Computed values

- Sc3Se4 (Cmmm), (010) surface, top layer a half-occupied layer of ScSe2, then Sc2Se2: DFT-r2SCAN tensile surface stress averaged over directions 1.2 N/m
- Zr4SbAsP2 (P-6m2), (0001) surface, top layer a half-occupied layer of Sb, then Zr: DFT-r2SCAN tensile surface stress averaged over directions 3.0 N/m